DFT results

solid C4N4S4Si (SMILES S=C=N[Si](N=C=S)(N=C=S)N=C=S), molecular solid, I41/a, 8 f.u. per primitive cell by rev-vdW-DF2 (remark: this method missed its lab check on differences between like compounds; this functional's sublimation energies depend on the pseudopotentials) => E_sub (no ZPE or thermal corrections) 111.5 kJ mol⁻¹, enthalpy of sublimation at 298 K 107.3 kJ mol⁻¹, rigid-molecule static sublimation energy (in-crystal molecular geometry) 111.9 kJ mol⁻¹, single-molecule energy change on optimisation in vacuo from the solid-state geometry -0.4 kJ mol⁻¹